1. elemental rhodium (Rh) (Fm-3m, cubic), boron in an interstitial position, energetically preferred site, surrounded by 6 Rh, B chemical potential set by rhombohedral α-B: PBEsol on rescaled r2SCAN geometries (remark: the same calculation in r2SCAN missed its lab check on heats of solution) solution energy E_sol excluding zero-point energy -0.13 eV
2. WO2F2/W(110) adsorption system: optB88-vdW//rev-vdW-DF2 (remark: the same calculation in rev-vdW-DF2 missed its lab check) energy of adsorption (negative = exothermic) -3.70 eV, energy of formation from W(s), HF(g), H2O(g) and H2(g) -4.85 eV
3. cubic yttrium sesquioxide, aluminum on the yttrium site, most favourable atomic arrangement for each defect charge: HSE06 (remark: the supercell may bias an open shell's anisotropy; unreliable, as a carrier is only weakly bound; not checked against measurements) lower bound over defect orientations of the formation energy change per unit tensile biaxial strain in the (001) plane, charge -1, Fermi level at VBM 73 meV/%, upper bound over defect orientations of the formation energy change per unit tensile biaxial strain in the (001) plane, charge -1, Fermi level at VBM 104 meV/%, dE_f/dε for uniaxial stress ∥ [110] (ε > 0 in tension, q = -1, E_F = E_VBM, min. over orientations) -1 meV/%, max. dE_f/dε over orientations (uniaxial stress ∥ [110], tensile ε > 0, q = -1, E_F = E_VBM) 59 meV/%
4. aqueous etch step in which H2O cleaves the Si-Si bond of Si(GeH3)(SiH3)(OH)-SiH3 (cluster model of SiGe), direct reaction in pure water with 3 more waters included explicitly, no intermediate adduct: PBE0-D3(BJ)/SMD//B3LYP-D4 (remark: this method missed its lab check; the change with temperature is unreliable) log₁₀(k_TST/s⁻¹) per bond (pure H₂O, 80 °C) -4.7, log₁₀(k_TST/s⁻¹) per bond (pure H₂O, 160 °C) -3.0
5. Ga2O3 in the amorphous phase, O atom (neighbours Ga at 1.86 Å (which has 3 O), Ga at 1.88 Å (5 O), Ga at 1.91 Å (4 O); 2.6 Å from the defect) at an O vacancy holding one H (charge 0; as H on metal; the missing O was bonded to 3 Ga; nearest metals Ga at 1.9 Å, Ga at 2.0 Å, Ga at 3.0 Å, Ga at 3.0 Å and Ga at 3.0 Å): HSE06 on r2SCAN geometries (remark: not checked against measurements; a learned potential made the glass; this form is never the stable one in HSE06) isotropic ¹⁷O hyperfine constant a_iso -103 MHz, ¹⁷O hyperfine principal value (smallest in magnitude) -91.0 MHz, oxygen-17 principal hyperfine parameter A of intermediate magnitude -91.0 MHz, ¹⁷O HFC tensor principal value of greatest magnitude -126 MHz
6. Si3Ge (P-4m2) with P on 0.694% of the Si sites (2.5×10²⁰ cm⁻³), ordered alloy, periodic array of neutral dopants, site beside 4 Si, at the undoped r2SCAN lattice, site symmetry -42m, no spin-orbit coupling: LAK on r2SCAN geometries (remark: not checked against measurements; another form is close in energy, and other methods may prefer it) free-electron density normalized to the dopant density (n/N_dop) 1
7. α-quartz silicon(IV) oxide, platinum in an interstitial position, charge +1, spin 1/2, about C2 symmetry, nucleus: O with 2 Si at 1.67 Å and 1 Pt at 2.05 Å, 2.05 Å from the atom with the most spin, mean of 2 alike: HSE06 site-projected net spin of p character (PAW sphere) 0.008 electrons
8. a-HfO2 with a surface OH coverage of 6.7 per nm², reaction O-H* + Ru(tmm)(CO)3 → O-Ru(CO)3(tmm·H)* (Ru(tmm)(CO)3 = tricarbonyl(trimethylenemethane)ruthenium) at a full inhibitor layer of trimethoxy(propyl)silane (bound by Si(nPr)(OMe)3 + H* → SiC5H13O2* + CH4O; 2.5 per nm²), less one molecule per cell,, in-plane cell area 1.19 nm², pressure of the gas 10 Pa: transition-state theory on rev-vdW-DF2//r2SCAN+rVV10 (remark: not checked against measurements; one patch of a glass that a learned potential made; with estimated vibrations) k_B T² d ln k/dT for the reaction from the adsorbed state at 250 °C 1.41 eV, log k (base 10, k in s⁻¹) for the surface reaction from the adsorbed state at 250 °C -1.7, log10 of the probability of reaction per gas-surface collision at 250 °C -14.5